Calculations on gaseous PtMe2(PMe3) (name: dimethyl(trimethylphosphine)platinum) with ωB97M-V//ωB97X-D3(BJ) yield a carbon 2p content of the orbital containing the added electron in the relaxed negative ion of 30 %, a platinum 5d content of the orbital containing the added electron in the relaxed negative ion of 25 %, a platinum 6s content of the orbital containing the added electron in the relaxed negative ion of 16 %, a carbon 2s content of the orbital containing the added electron in the relaxed negative ion of 7 %, a phosphorus 3p content of the orbital containing the added electron in the relaxed negative ion of 6 % and an excess-electron orbital weight outside the occupied free-atom shells (relaxed anion) of 14 %.